Calculated properties

According to r²SCAN, a neutral Al vacancy (4-fold site) in MgZnAl4O8 (space group R3m) (56-atom cell, from the pure elements) has an energy of formation of 10.61 eV.
At the GGA-PBEsol level, a neutral Mn-on-Co antisite in MnCo3Se4 (space group P-43m) (32-atom cell, from the pure elements) shows an energy of formation of 0.18 eV.